First-principles data

[PBEsol ΔSCF on r²SCAN geometries] A-La₂O₃, Ge substitutional on La complexed with a Hf substitutional on La (GeLa–HfLa), charge +2, atom: Hf with 6 O at 2.09 to 2.17 Å, part of the defect (remark: such values missed their lab check, which had only other elements; the frozen core may make Hf's shifts 10 to 20% too large): core-level Hf 4f binding-energy shift (relative to Hf on La's site at charge +1) = 0.13 eV
[PBEsol ΔSCF on HSE06 geometries] monoclinic HfO₂(001) film on an amorphous SiO₂ substrate, Hf atom (bonded to 4 O at 1.95 to 2.24 Å and 1 Hf at 3.16 Å; 1.7 Å from the defect's centre; 1.0 Å into the monoclinic HfO2 from the interface) at an O vacancy (charge -1; spin moment 1 μB; 0.8 Å into the monoclinic HfO2 from the interface) in a stack (remark: atoms' shifts narrowly missed their lab check; one small model of the interface; the mean of any spin-split line; includes a move of the unpaired electrons, which photoemission may not show; the frozen core made Hf's shifts 21% too large in test molecules): core-level Hf 4f binding-energy shift (relative to the mean line inside the monoclinic HfO2 without the defect) = -1.33 eV
[PBEsol ΔSCF on HSE06 geometries] HfO₂ on In₃GaZn₂O₈ (both amorphous), Hf atom (bonded to 5 O at 2.00 to 2.19 Å and 1 N at 2.17 Å; bonded to the added N; 1.5 Å into the amorphous HfO2 from the interface) at N on O's site with added H (charge 0; 0.9 Å into the amorphous In3GaZn2O8 from the interface) in a stack (remark: atoms' shifts narrowly missed their lab check; one small model of the interface; the frozen core made Hf's shifts 21% too large in test molecules): core-level Hf 4f binding-energy shift (relative to the same atom without the defect) = -0.04 eV, initial-state part of the Hf 4f shift (relative to the same atom without the defect) = 0.01 eV, final-state (screening) part of the Hf 4f shift (relative to the same atom without the defect) = -0.05 eV
[PBEsol ΔSCF on HSE06 geometries] La-incorporated HfO₂/SiO₂ on Si(001), Hf atom (bonded to 7 O at 2.02 to 2.33 Å; 2.1 Å into the amorphous HfO2 from the SiO2/HfO2 interface nearest the channel's lower face) in a stack (remark: atoms' shifts narrowly missed their lab check; one small model of the interface; a final state kept from drawing electrons into an empty level; the frozen core made Hf's shifts 21% too large in test molecules): core-level Hf 4f binding-energy shift (relative to the mean line inside the amorphous HfO2) = -0.18 eV, initial-state part of the Hf 4f shift (relative to the mean line inside the amorphous HfO2) = -0.18 eV, final-state (screening) part of the Hf 4f shift (relative to the mean line inside the amorphous HfO2) = 0.00 eV